formula & symmetry & theory & result \\
\hline
Ba3Mg2In7 & R-3m & PET-OMat-S (machine-learned potential) & elastic constant C$_{44}$ 20.18 GPa; VRH Poisson's ratio 0.199; longitudinal wave speed c$_{L}$ in a polycrystal 3.366 km/s; shear sound speed (polycrystalline) 2.064 km/s; Debye temperature from elastic constants 217.2 K \\
C15 Co$_{2}$Ti & - & N12 & density of states N(E) averaged over approximately E$_{F}$ ± 0.4 eV 1.431 states/eV per atom \\